Computed values

AgSn [I4/m], (110) surface, 15.0 Å film; DFT-LDA (remark: doubtful: it includes the strain energy of another functional's geometry); surface energy 0.62 J/m2
Al3B2P4As(010) [Cm, #8], t_film = 3.6 Å; HSE; surface energy 0.69 J/m2
Pt4BaB4(001) [I4/m, #87], t_film = 5.3 Å; PET-OMat-S (machine-learned potential); surface energy 1.14 J/m2
YCaS2(11-20) [P63/mmc, #194], t_film = 7.7 Å; DFT-LDA (remark: doubtful: it includes the strain energy of another functional's geometry); surface energy 1.20 J/m2
IrRh2CoAl4 [R-3m], (10-10) surface, 6.0 Å film; r2SCAN+rVV10 (remark: doubtful: it includes the strain energy of another functional's geometry); surface energy 2.67 J/m2
PdCo3Fe4(100) [I4/mmm, #139], t_film = 3.8 Å; PBEsol+SOC; surface energy 2.40 J/m2
Rh3Ru(0001) [P63/mmc, #194], t_film = 8.6 Å; HSE (remark: doubtful: it includes the strain energy of another functional's geometry); surface energy 2.33 J/m2
InGaO2 [R-3m], (11-20) surface, 9.0 Å film; r²SCAN; surface energy 1.34 J/m2
CuScBaTe3(110) [P21/m, #11], t_film = 7.6 Å; SevenNet-l3i5+D3(BJ) (machine-learned potential); surface energy 0.54 J/m2
BaGeAs2(110) [I-42d, #122], t_film = 15.8 Å; HSE; surface energy 0.40 J/m2
AuY(100) [Cmcm, #63], t_film = 9.2 Å; r2SCAN+SOC; surface energy 1.24 J/m2
CuMn2As2O8(001) [P-1, #2], t_film = 6.2 Å; HSE (remark: doubtful: it includes the strain energy of another functional's geometry); surface energy 0.31 J/m2
NiBi [Cmcm], (100) surface, 5.5 Å film; GGA-PBEsol; surface energy 0.92 J/m2
Pd2LaSbP(100) [P4/nmm, #129], t_film = 4.5 Å; DFT-LDA (remark: doubtful: it includes the strain energy of another functional's geometry); surface energy 1.07 J/m2
Co2CuAl3 [P4/mmm], (110) surface, 10.0 Å film; WC (remark: doubtful: it includes the strain energy of another functional's geometry); surface energy 2.16 J/m2
AgBiF4 [P4/mmm], (101) surface, 6.5 Å film; HSE; surface energy 0.22 J/m2